According to r2SCAN+rVV10, Rh(111) on an OsO₂(110) substrate has an ideal work of separation (W_sep) of 2.43 J/m2, a work of adhesion (capped at twice the metal surface energy) of 2.43 J/m2, a contact angle θ of 95 deg and an interface spacing of 1.56 angstrom.

According to r2SCAN+rVV10, MgSiAs₂(001) on AlAs(100), fit 2 (remark: not checked against measurements) has a band offset VBM(MgSiAs₂) − VBM(AlAs) of 0.26 eV and a band offset CBM(MgSiAs₂) − CBM(AlAs) of 0.03 eV.

At the r²SCAN level, Ti₃SiC₂ in contact with AlGaN₂(0001̄) shows an interfacial energy σ of -1.23 J/m2.

At the r²SCAN level, HfSi in contact with Si(001) shows an interfacial energy σ of 1.82 J/m2.

According to r2SCAN+rVV10, a film of Ta₂N(101̄0) on HfO₂(010) [Pbca] (remark: this method failed a lab check: work of separation) has a separation work of 3.34 J/m2.

According to r2SCAN+rVV10 with HSE06 band edges, Sb₂S₃(100) on GaP(110) has a band offset VBM(Sb₂S₃) − VBM(GaP) of -0.64 eV and a band offset CBM(Sb₂S₃) − CBM(GaP) of -1.07 eV.

According to r2SCAN+rVV10, a film of cubic LaAlO₃(110) (distorted by relaxation) on SrRuO₃(100) (remark: this method missed its lab check) has a bulk static εr of the film material along the surface normal of 29.5 and an ion-clamped dielectric constant of the film's bulk crystal perpendicular to the film plane of 4.48.

At the r2SCAN+rVV10 level, a film of hexagonal NbN(101̄1) on GeS(100) (remark: this method failed a lab check: work of separation) shows a separation work of 2.28 J/m2.

At the a dielectric-dependent hybrid with spin–orbit coupling level, KTaO₃/K₀.₅Na₀.₅Ta₀.₂₅Nb₀.₇₅O₃, pseudomorphic on SrTiO₃(001) (remark: this method failed a lab check: barrier for electrons) shows a band offset CBM(K₀.₅Na₀.₅Ta₀.₂₅Nb₀.₇₅O₃) − CBM(KTaO₃) of -0.409 eV.

According to r2SCAN+rVV10, a film of HfSiO₄(110) on RuO₂(100) (remark: an idealized interface; this method failed its lab check) has a clamped-ion interfacial 1/C of -0.2 m²/F and an interface contribution to EOT (frozen ions) of -0.1 angstrom.

According to r²SCAN, Sb substituting for Si at the NiSi(010)/Si(001) interface (areal density 1.69 × 10¹⁴ cm⁻²) (remark: the reference site may not be converged; an idealized interface; this method failed its lab check) has an impurity energy at the interface relative to the Si interior of -0.78 eV, an E(solute at interface) − E(solute in bulk NiSi) of -1.12 eV and a dopant energy difference (NiSi interior minus Si interior) of 0.34 eV.

According to HSE06 with spin–orbit coupling, Al₀.₇₅Ga₀.₂₅N/Al₀.₆₂₅Ga₀.₃₇₅N, pseudomorphic on AlN(0001) has a band offset CBM(Al₀.₆₂₅Ga₀.₃₇₅N) − CBM(Al₀.₇₅Ga₀.₂₅N) of -0.185 eV, a calculated bandgap of Al₀.₇₅Ga₀.₂₅N of 5.042 eV and a calculated bandgap of Al₀.₆₂₅Ga₀.₃₇₅N of 4.692 eV.

At the r²SCAN level, a substitutional Sn impurity (Ga or In site) at the In₀.₂₅Ga₀.₇₅N/GaN(0001) interface (areal density 0.95 × 10¹⁴ cm⁻²) shows an E(solute at interface) − E(solute in bulk GaN) of -0.34 eV and an E(solute at interface) − E(solute in bulk In₀.₂₅Ga₀.₇₅N) of -0.09 eV.

According to r2SCAN+rVV10, a film of Al(110) on Ti₃B₄(001) has a separation work of 2.94 J/m2, a minimum interfacial distance of 2.30 angstrom and a CPD of 0.31 eV.

According to r2SCAN+rVV10, a film of LaSe(100) on Mg₂SiO₄(100) (remark: this method failed a lab check: work of separation) has a separation work of 0.73 J/m2.

According to r2SCAN+rVV10 with HSE06 band edges, the Gd₂BiO₂(001)/SrTa₂O₆(100) contact (remark: this method failed a lab check: a barrier's change between two metals on one substrate; 4f levels left out) has a Schottky barrier to the conduction band of 0.30 eV and a Schottky barrier to the valence band of 4.51 eV.